Formula	Space group	Case	Method	Mean density of states in a window of roughly ±0.4 eV centred on EF [states/eV per atom]
AuCu3Zn4	P4/mmm	Sn substituting for Zn, 1 in 16	EV93	0.244